DFT results

Within LAK, alpha-quartz SiO2 (P3221) is found to have a calculated bandgap of 6.36 eV. Measurements on it find a band gap of 9.0 eV (quartz, approximate).